First-principles data

## hexagonal La2O3 in P-3m1, Ti on La's site, net spin 0 μB at charge +1 and 1 μB at charge 0
DD-r2SCAN results
remark: the host also self-traps holes; such values missed their lab check
full width at half maximum of the emission band at 0 K for hole capture at charge 0: 0.58 eV

## c-BAs, As-site vacancy, N↑ − N↓ equivalent to 0 μB at q = +1 and 1 μB at q = 0
HISS results
remark: the same atoms are lower as another defect; such values missed their lab check
FWHM at 0 K of the luminescence from electron capture by a centre of charge +1: 0.11 eV
full width at half maximum of the emission band at 0 K for hole capture at charge 0: 0.12 eV

## cubic CdTe, Cd-site Os, N↑ − N↓ equivalent to 0 μB at q = +2 and 1 μB at q = +1
HISS results
remark: such values missed their lab check
FWHM at 0 K of the luminescence from electron capture by a centre of charge +2: 0.12 eV

## monoclinic HfO2 in P21/c, Nb on Hf's site next to interstitial H, net spin 0 μB at charge 0 and 1 μB at charge -1
HSE06 results
remark: the host also self-traps holes; such values missed their lab check
full width at half maximum of the emission band at 0 K for hole capture at charge -1: 0.52 eV

## wurtzite AlN, Al-site As, N↑ − N↓ equivalent to 1 μB at q = -1 and 0 μB at q = -2
HSE06 results
remark: one charge is never the lowest (negative U); such values missed their lab check
full width at half maximum of the emission band at 0 K for hole capture at charge -2: 0.52 eV

## C in Fd-3m, S on C's site, net spin 0 μB at charge +2 and 1 μB at charge +1
HISS results
remark: such values missed their lab check
FWHM at 0 K of the luminescence from electron capture by a centre of charge +2: 0.37 eV
full width at half maximum of the emission band at 0 K for hole capture at charge +1: 0.49 eV

## rutile TiO2 in P42/mnm, Ti-site Au, N↑ − N↓ equivalent to 0 μB at q = -1 and 1 μB at q = -2
r²SCAN results
remark: depends on the cell's size; the host also self-traps holes; a lower state was found; such values missed their lab check
full width at half maximum of the emission band at 0 K for hole capture at charge -2: 0.55 eV

## monoclinic Ga2O3, O-site vacancy neighboring Ga-site Al, mean bond lengths 2.00 Å to the 6 O neighbours of the Ga site and 1.87 Å to the 3 Ga neighbours of the O site, net magnetization 1 μB at charge +1 and 0 μB at charge 0, metastable configuration of charge +1
HSE06 results
remark: one charge is never the lowest (negative U); the pair isn't bound at some charges; the host also self-traps holes; such values missed their lab check
full width at half maximum of the emission band at 0 K for hole capture at charge 0: 0.51 eV

## zinc-blende GaAs in F-43m, Fe on Ga's site, net spin 5 μB at charge 0 and 4 μB at charge -1
HISS results
remark: such values missed their lab check
FWHM at 0 K of the luminescence from electron capture by a centre of charge 0: 0.11 eV

## wurtzite GaN in P63mc, B on Ga's site next to a vacancy of N, net spin 0 μB at charge +3 and 1 μB at charge +2
HISS results
remark: one charge is never the lowest (negative U); such values missed their lab check
FWHM at 0 K of the luminescence from electron capture by a centre of charge +3: 0.42 eV

## rutile SnO2 in P42/mnm, Os on Sn's site, net spin 3 μB at charge +1 and 2 μB at charge 0
r²SCAN results
remark: such values missed their lab check
full width at half maximum of the emission band at 0 K for hole capture at charge 0: 0.44 eV

## wurtzite BeO in P63mc, interstitial H, net spin 1 μB at charge 0 and 0 μB at charge -1
r²SCAN results
remark: one charge is never the lowest (negative U); such values missed their lab check
FWHM at 0 K of the luminescence from electron capture by a centre of charge 0: 1.10 eV
full width at half maximum of the emission band at 0 K for hole capture at charge -1: 1.01 eV

## cubic BN, B-site vanadium, N↑ − N↓ equivalent to 0 μB at q = +2 and 1 μB at q = +1
DD-r2SCAN results
remark: such values missed their lab check
FWHM at 0 K of the luminescence from electron capture by a centre of charge +2: 0.64 eV

## tetragonal SrTiO3 in I4/mcm, Ti-site Ir, N↑ − N↓ equivalent to 2 μB at q = +1 and 1 μB at q = 0
HISS results
remark: depends on the cell's size; may include a distortion of the host itself; such values missed their lab check
FWHM at 0 K of the luminescence from electron capture by a centre of charge +1: 0.57 eV
full width at half maximum of the emission band at 0 K for hole capture at charge 0: 0.56 eV

## c-Si, interstitial Cl atom neighboring Bi on a lattice site, N↑ − N↓ equivalent to 1 μB at q = +1 and 0 μB at q = 0
HISS results
remark: it has rearranged away from the named sites; one charge is never the lowest (negative U); the pair isn't bound at some charges; such values missed their lab check
FWHM at 0 K of the luminescence from electron capture by a centre of charge +1: 0.08 eV
full width at half maximum of the emission band at 0 K for hole capture at charge 0: 0.08 eV

## 4H-SiC, interstitial F atom neighboring a Si-site vacancy, hexagonal Si site, spin moment 0 μB in charge state +1 and 1 μB in charge state 0
DD-r2SCAN results
remark: the same atoms are lower as another defect; the spin is unsure; such values missed their lab check
FWHM at 0 K of the luminescence from electron capture by a centre of charge +1: 0.37 eV

## ordered Hf0.5Zr0.5O2 in Pc, O-site S, O site, 1 Hf + 2 Zr neighbours at a mean 2.11 Å, net moment 0 μB at charge 0 and 1 μB at charge -1, metastable form at charge 0
DD-r2SCAN results
remark: the host also self-traps holes; such values missed their lab check
full width at half maximum of the emission band at 0 K for hole capture at charge -1: 0.54 eV

## bixbyite Y2O3, Y-site vanadium, Y site type: 6 × O at mean 2.28 Å, spin polarization 1 μB at q = +3 and 0 μB at q = +2
DD-r2SCAN results
remark: such values missed their lab check
FWHM at 0 K of the luminescence from electron capture by a centre of charge +3: 0.56 eV

## β-Si3N4 in P63/m, Si antisite on the N site neighboring Si-site Mg, N site with 3 Si ligands, mean bond length 1.73 Å, net spin moment 1 μB when the charge is +2 and 0 μB when it is +1, metastable geometry at charge +2
HISS results
remark: such values missed their lab check
FWHM at 0 K of the luminescence from electron capture by a centre of charge +2: 0.71 eV
full width at half maximum of the emission band at 0 K for hole capture at charge +1: 0.62 eV

## m-ZrO2, O-site N, O site with 3 Zr ligands, mean bond length 2.09 Å, net spin moment 1 μB when the charge is +2 and 0 μB when it is +1, metastable geometry at charge +1
r²SCAN results
remark: it has rearranged away from the named sites; one charge is never the lowest (negative U); such values missed their lab check
FWHM at 0 K of the luminescence from electron capture by a centre of charge +2: 0.43 eV

## alpha-Al2O3, Al-site Ag, N↑ − N↓ equivalent to 0 μB at q = +2 and 1 μB at q = +1
HISS results
remark: such values missed their lab check
FWHM at 0 K of the luminescence from electron capture by a centre of charge +2: 0.76 eV

## ZrSiO4 in I41/amd, vacancy of Zr, net spin 2 μB at charge +2 and 1 μB at charge +1
DD-r2SCAN results
remark: such values missed their lab check
FWHM at 0 K of the luminescence from electron capture by a centre of charge +2: 0.58 eV

## zinc blende Si0.5Ge0.5 in F-43m, interstitial O atom neighboring a Ge-site vacancy, chemically ordered alloy, total spin moment of 1 μ_B in the -1 charge state and 0 μ_B in the -2 charge state
HISS results
remark: the same atoms are lower as another defect; such values missed their lab check
full width at half maximum of the emission band at 0 K for hole capture at charge -2: 0.12 eV

## zinc blende GaP in F-43m, Ga-site Zr, N↑ − N↓ equivalent to 1 μB at q = 0 and 2 μB at q = -1
DD-r2SCAN results
remark: such values missed their lab check
FWHM at 0 K of the luminescence from electron capture by a centre of charge 0: 0.11 eV
full width at half maximum of the emission band at 0 K for hole capture at charge -1: 0.11 eV